Calculated properties

| crystal | system | method | remark | result |
|---|---|---|---|---|
| Si(100)-2×1 with both atoms of every dimer capped by a single H | reaction Si-H* + ZrCl4 → Si-ZrCl3* + HCl (ligand exchange on a hydrogen-ended surface), periodic surface cell, 1.18 nm² | rev-vdW-DF2//r2SCAN+rVV10 | not checked against measurements | E_ads before reaction (negative = bound) -0.44 eV; energy of the separated products relative to the separated reactants 1.32 eV; energy of the adsorbed products relative to the separated reactants, before desorption 0.97 eV; product desorption energy 0.36 eV |
| amorphous SiO2 with 4.1 OH per nm² | etch step (*O)Si(OH)3 + H2O(g) → *OH + Si(OH)4(g) (H2O breaking the last Si-O back bond, with a neighbouring group of the surface as the proton's relay; once the site has reacted with 2 H2O), at the Si that starts bonded to O at 1.61, O at 1.61, O at 1.63 and O at 1.65 Å, whose 1.63 Å bond breaks, 1.45 nm² cell | HSE06-D3(BJ)//r2SCAN+rVV10 with a CCSD(T) cluster correction | not checked against measurements; one patch of a glass that a learned potential made; one site of one small amorphous model; the surface is metastable, as it has a lower form | adsorption energy E_ads before reaction (negative = exothermic) -0.65 eV; ΔE_rxn with reactants and products at infinite separation 0.88 eV; reaction energy before product desorption (relative to isolated reactants) -0.17 eV; desorption energy of the gas-phase product 1.05 eV |
| 2×1 reconstruction of the clean Si(001) surface | reaction GeH4(g) → GeH3* + H* (dissociative adsorption; GeH3 goes to the Ge atom and H to the Si atom) at the two atoms of one dimer (bare Si and bare Ge), periodic surface cell, 2.36 nm² | HSE06-D3(BJ)//r2SCAN+rVV10 | not checked against measurements | E_ads before reaction (negative = bound) -0.65 eV; reaction energy ΔE, separated reactants → product -2.15 eV |
| H-terminated Ge(110) | reaction Si2H6(g) + H* → SiH3* + SiH4(g) (exchange with a surface group; the molecule's Si atom gives one of its own H atoms to the leaving group, and takes the surface's) at a surface Ge atom, periodic surface cell, 1.36 nm² | ωB97M-V//r2SCAN+rVV10 | not checked against measurements | E_ads before reaction (negative = bound) -0.30 eV; energy of the separated products relative to the separated reactants -0.42 eV; energy of the adsorbed products relative to the separated reactants, before desorption -0.61 eV; product desorption energy 0.20 eV |
| hydroxylated alpha-Al2O3 (0001) surface with 15.3 bridging OH groups per square nanometre | reaction O-H* + TaCl5 → O-TaCl4* + HCl (first ligand exchange), periodic surface cell, 1.37 nm² | HSE06-D3(BJ)//r2SCAN+rVV10 | not checked against measurements | E_ads before reaction (negative = bound) -1.66 eV; energy of the separated products relative to the separated reactants -1.04 eV; energy of reaction from isolated reactants to isolated products, at the best site identified -1.97 eV; energy of the adsorbed products relative to the separated reactants, before desorption -1.54 eV; product desorption energy 0.50 eV |
| 4H-SiC(0001), with one H on each top Si atom | etch step (*C)3SiH + H(g) → (*C)2SiH2 + *C• (H• breaking the Si-C back bond, from the Si side), 0.98 nm² cell | HSE06-D3(BJ)//r2SCAN+rVV10 | not checked against measurements; on the hexagonally stacked one of this polytype's two terraces | adsorption energy E_ads before reaction (negative = exothermic) -0.01 eV; ΔE (separated reactants → product) 0.53 eV |